According to PET-OMat-S+D3(BJ) (machine-learned potential), Y2Ni2SiTe (R3m, #160) (remark: without LO-TO splitting) has a highest zone-center phonon of 286 cm⁻¹.
At the SevenNet-l3i5 (machine-learned potential) level, Co2PAs (Pmn21, #31) (remark: without LO-TO splitting) shows a highest zone-center phonon of 346 cm⁻¹.
At the PET-OMAD-S (machine-learned potential) level, In5N2P3 (Imm2, #44) (remark: without LO-TO splitting) shows a highest zone-center phonon of 490 cm⁻¹.
At the PET-OMAD-S (machine-learned potential) level, Ta2NbC3 (Immm, #71) (remark: without LO-TO splitting) shows a highest zone-center phonon of 652 cm⁻¹.
According to PBE, Cr2CO (P-6m2, #187) (remark: doubtful; without LO-TO splitting) has a highest zone-center phonon of 672 cm⁻¹.
According to PET-OMat-S (machine-learned potential), VW2CN2 (Amm2) (remark: without LO-TO splitting) has a highest zone-center phonon of 677 cm⁻¹.
At the PBEsol level, LaPt2GeSi (Pmm2, #25) (remark: without LO-TO splitting) shows a highest zone-center phonon of 346 cm⁻¹.
At the SevenNet-0 (machine-learned potential) level, LaMnAs (P4/nmm, #129) (remark: without LO-TO splitting) shows a highest zone-center phonon of 201 cm⁻¹.
According to PBE, Ga3Al2P4As (R3m, #160) (remark: without LO-TO splitting) has a highest zone-center phonon of 439 cm⁻¹.
According to PET-OMat-S+D3(BJ) (machine-learned potential), Zn5S2SeTe2 (Imm2, #44) (remark: without LO-TO splitting) has a highest zone-center phonon of 294 cm⁻¹.
At the MACE-MPA-0 (machine-learned potential) level, VReB4 (P-6m2, #187) (remark: without LO-TO splitting) shows a highest zone-center phonon of 652 cm⁻¹.
At the PET-OMat-S (machine-learned potential) level, GaAl3AsSb3 (R3m) (remark: without LO-TO splitting) shows a highest zone-center phonon of 347 cm⁻¹.